We ran r²SCAN+D3(BJ) on TlGaSSe in P3m1, No. 156 and found that its calculated minimum direct band gap is 0.444 eV.